Calculated properties

Calculations on an O atom (bonded to 1 In, 1 Ga and 1 Zn; 2.94 Å from the defect) at interstitial H (charge -1; as H on metal; nearest metals Zn at 1.7 Å, Ga at 1.8 Å, Ga at 3.0 Å, Zn at 3.3 Å and Ga at 3.3 Å) in amorphous InGaZnO4 (cooled at 3 K/ps) with r²SCAN (remark: such values missed their lab check; a learned potential made the glass; usually not the lowest form at this charge; includes a lasting rearrangement of the glass) yield a quadrupole coupling C_Q of ¹⁷O of 5.15 MHz and a field-gradient asymmetry η of 0.43.